DFT results

crystal; space group; case; theory; remark; result
SbSI; Pnma, orthorhombic; [010]–[100] shear strain: +1.5%; DFT (LDA); doubtful; hole effective mass (harmonic mean over directions) 0.452 m0
Mg₂Cd₃SeTe₄; R3m, rhombohedral; -; DFT-PBE; -; hole effective mass (harmonic mean over directions) 0.259 m0
Na₂AgI₃ (sodium silver iodide); P-3m1, trigonal; -; DFT-PBEsol; -; "hole effective mass (harmonic mean over directions) 0.842 m0; modulus of rigidity (Hill average) 9.74 GPa; isotropic Young's modulus in the Voigt–Reuss–Hill (VRH) scheme 25.69 GPa; elastic stiffness c11 36.12 GPa; elastic stiffness c12 18.61 GPa"
ordered Ge₀.₇Si₀.₃; R3m, rhombohedral; -; DFT-PBEsol; -; hole effective mass (harmonic mean over directions) 0.070 m0
antifluorite Li2S; Fm-3m; -; DFT-PBEsol; -; hole effective mass (harmonic mean over directions) 0.708 m0
P₂Se₅; Fdd2, orthorhombic; (100) plane strained biaxially by +2.4%, remaining dimensions unchanged; PBE+rVV10L; -; hole effective mass (harmonic mean over directions) 0.700 m0
BaAg₂GeS₄; I-42m, tetragonal; (001) plane strained biaxially by +3%, remaining dimensions unchanged; DFT-PBEsol; doubtful: the gap is so narrow that the bands may be inverted; hole effective mass (harmonic mean over directions) 0.501 m0
SnGeSeTe; Pm, monoclinic; [100]–[010] shear strain: +1.8%; DFT (LDA); doubtful: the gap is so narrow that the bands may be inverted; hole effective mass (harmonic mean over directions) 0.258 m0
ScIn₃O₆ (scandium indium oxide); R3, rhombohedral; -; DFT (LDA); doubtful; hole effective mass (harmonic mean over directions) 1.937 m0
TiWO₅ (titanium tungsten oxide); I4mm, tetragonal; -; DFT-r2SCAN; doubtful; hole effective mass (harmonic mean over directions) 1.442 m0
Bi₃AlO₆ (bismuth aluminum oxide); R3, rhombohedral; -; LDA (VWN); -; hole effective mass (harmonic mean over directions) 1.617 m0
matlockite-type BaFI; P4/nmm; -0.8% uniaxial strain along [100]; mBJ; doubtful; hole effective mass (harmonic mean over directions) 1.211 m0